Computed values

crystal & space group & method & result \\
\hline
Fe3Sn2S2 & R-3m & r²SCAN + SOC & anisotropy constant K -0.15 MJ/m³; E_MAE -0.037 meV per magnetic atom \\
intermetallic Fe4Pt5Al & P4/mmm & r²SCAN + SOC & anisotropy constant K 3.21 MJ/m³; E_MAE 0.70 meV per magnetic atom; anisotropy field B_a 6.7 T; hardness parameter κ 1.67; theoretical maximum energy product 287 kJ/m³ \\
intermetallic Y2FeCo & R3m & r²SCAN + SOC & anisotropy constant K -0.51 MJ/m³; E_MAE -0.14 meV per magnetic atom \\
iron aluminum carbide Fe3AlC & R-3m & r²SCAN + SOC & anisotropy constant K 0.74 MJ/m³; E_MAE 0.086 meV per magnetic atom \\